GaTeI (Pnma, No. 62) | r2SCAN+rVV10 | mass density 5.15 g/cc | cohesive energy 2.82 eV per atom; vs experiment: GaTeI (phase not stated): density 4.75 g/cm³
SnF2·H2O (Cm) | r2SCAN+rVV10 | ΔH_f -1.74 eV per atom
AgRhS2 (R-3m, No. 166) | r2SCAN+rVV10 | B_0 103 GPa
AlNbO3 (P-6m2, No. 187) | hybrid DFT (HSE06) | calculated minimum direct band gap 2.49 eV | calculated E_g^SOC 1.89 eV
gallium(III) telluride (I-4, No. 82) | r2SCAN+rVV10 | magnetic moment per atom 0.00 μB per atom
Pr2ScGaO6 (P21/c, No. 14), neutral vacancy on the oxygen sublattice | DFT (r2SCAN) (remark: 4f moments left out) | vacancy-induced change in total magnetic moment 0.00 μ_B
Ag2HgSiTe4 (I-4, No. 82), hydrogen interstitial | the study of a defect (r2SCAN+rVV10, against HSE06's band edges) | defect formation energy E_f (E_F at midgap, most favorable chemical potentials) 1.47 eV
La5Th3Ge6 (R3, No. 146) | DFT (r2SCAN) | magnetic moment per atom 0.00 μB per atom
TiO(NO3)2 (P31) | r2SCAN+U+rVV10 | volume per atom 10.3 Å³ per atom
HgCd2ZnO4 (P1, No. 1) | DFT (r2SCAN) | magnetic moment per atom 0.00 μB per atom
BaPdBN (P4/nmm) | DFT (r2SCAN) | surface energy of the most stable facet and termination 0.35 J/m^2 | work function ϕ of the energetically favoured termination of the easiest-to-form crystal face 1.72 eV
NbMo6S8 (P1, No. 1) | DFT (PBEsol) | B_0 81 GPa
Ir7CuGe8 (Pm) | DFT (r2SCAN) | rigidity modulus 74 GPa | elastic modulus (E) 195 GPa
GaIrV2O8 (Cm, No. 8) | r2SCAN+U | ΔH_f -1.94 eV per atom
rutile tin dioxide | r2SCAN+rVV10 | ΔH_f -1.95 eV per atom; vs experiment: formation enthalpy -579 kJ/mol (298 K)
calcium fluoride (Fm-3m, No. 225) | DFT (r2SCAN) | B_0 90 GPa; vs experiment: bulk modulus 81 GPa (fluorite)
Ba2LaAlO5 (I4/mcm, No. 140) | r2SCAN+U ΔSCF, scaled to measurement (remark: in a strongly distorted host) | estimated position of the lowest-energy 4f–5d absorption of trivalent cerium 3.74 eV
Mg3Pd4P (P4/nmm, No. 129), (001) surface | DFT (r2SCAN) | workfunction 5.32 eV
Ni3CuGe4 (Pm, No. 6) | DFT (r2SCAN) | volume per atom 13.8 Å³ per atom
Ag3AlO4 (P-43n, No. 218) | DFT (r2SCAN) | mass density 6.70 g/cc | E_compound − E_competing phases 129 meV atom⁻¹ | cohesive energy 3.99 eV per atom | DOS at E_F 0.46 per eV per atom
Sr7Bi2Sn23O32 (P1, No. 1) | hybrid DFT (HSE06) | calculated E_g^SOC 1.10 eV | mass density 5.82 g/cc
Ta3Re2 (I4/mmm) | DFT (r2SCAN) | magnetic moment per atom 0.00 μB per atom
CsBaCa2SnSb (P4/nmm, No. 129) | r2SCAN+rVV10 | volume per atom 40.4 Å³ per atom
TaNb2Ge6 (C222, No. 21) | DFT (r2SCAN) | magnetic moment per atom 0.00 μB per atom